transition-state theory on r2SCAN+rVV10 gives the reaction N-H* + HBpin → N-B(pin)* + H2 (HBpin = pinacolborane) on a-Si<sub>3</sub>N<sub>4</sub> slab terminated by NH<sub>2</sub> (4.3 nm⁻²) and NH (4.3 nm⁻²) (lateral cell area 1.16 nm², under 10 Pa of gas) (remark: not checked against measurements; its edge-sharing tetrahedra may be unusually reactive; one patch of a glass that a learned potential made; the slab has a lower form) a log10 of the prefactor of desorption of the gaseous product in s⁻¹ (250 °C) of 12.3 and a log10 of the rate constant of desorption of the gaseous product in s⁻¹ (250 °C) of 12.6.
transition-state theory on r2SCAN+rVV10 predicts that the reaction O-H* + SiH3(nBu) → O-SiH2(nBu)* + H2 (SiH3(nBu) = butylsilane) on amorphous SiO<sub>2</sub> surface bearing 4.1 OH groups per nm² (lateral cell area 1.45 nm², under 10 Pa of gas) (remark: not checked against measurements; one patch of a glass that a learned potential made; the slab has a lower form) has a log10 of the prefactor of desorption of the gaseous product in s⁻¹ (250 °C) of 11.9 and a log10 of the rate constant of desorption of the gaseous product in s⁻¹ (250 °C) of 12.4.
transition-state theory on r2SCAN+rVV10 gives the reaction Si-H* + aniline → Si-NHPh* + H2 on H-passivated 4H-SiC(0001) with one H atom per top-layer Si (lateral cell area 0.98 nm², under 10 Pa of gas) (remark: not checked against measurements; on the hexagonally stacked one of this polytype's two terraces) a log10 of the prefactor of desorption of the gaseous product in s⁻¹ (250 °C) of 11.8 and a log10 of the rate constant of desorption of the gaseous product in s⁻¹ (250 °C) of 12.3.